Simulation summary

formula & case & functional & remark & last normal stress before it first gives way [GPa] \\
\hline
Σ9 (221) symmetric tilt boundary about [1-10] in fcc Al, with Bi on an Al site & one Bi atom per 0.48 nm² of GB area, tension normal to the GB at 0 K, lateral lattice parameters fixed, 80-site bicrystal, minimum width 5.6 Å, GB spacing 14 Å & RPBE & not checked against measurements & 1.0 \\